Calculated properties

We ran vdW-DF on a sheet of molybdenum diselenide in P2_1/m (thickness 1 layer) (remark: doubtful: it includes the strain energy of another functional's geometry) and found that its E_f is -0.41 eV per atom.

We ran HSE06@PBE on the (11-20) surface of beta-sodium disulfide (11.2 Å thick layer) and found that its theoretical band gap Eg is 2.29 eV.

When GdAl2GaO6 in Cm is calculated with MACE-MPA-0 (machine-learned potential), the shear modulus (VRH average) is 53.29 GPa, the Young's modulus E in the Hill approximation is 142.2 GPa, the largest normal-mode wavenumber at the simulation cell's Brillouin-zone center is 770.0 cm-1, the Poisson's ratio νH in the Hill approximation is 0.334, the longitudinal wave speed cL in a polycrystal is 6.385 km/s and the aggregate shear-wave velocity VS is 3.187 km/s.

When half-Heusler HfNiSi is calculated with RPBE (remark: doubtful: it includes the strain energy of another functional's geometry), the E_f is -0.75 eV per atom.

We ran DFT (r2SCAN) on a neutral Cu interstitial defect (Cu_i) in tin ditelluride in I4_1/amd (24 atoms per supercell) and found that its density of states N(E) averaged over approximately EF ± 0.4 eV is 0.519 states/eV per atom.

We ran PBE0 on substitutional Hg on the Y site (Hg_Y) in AlN2Y in R-3m (1 out of 7) (remark: doubtful) and found that its M_tot per cell is 0.247 Bohr magnetons and its maximum local spin moment is 0.020 Bohr magnetons.

When neutral Mo on the W site (Mo_W) in MoNbSe8W2 in P-6m2 (36 atoms per supercell) is calculated with optB88-vdW, the density of states N(E) averaged over approximately EF ± 0.4 eV is 0.242 states/eV per atom.

We ran DFT (PBE) on InN4Sc2Y in Pmm2 and found that its E_f is -1.27 eV per atom.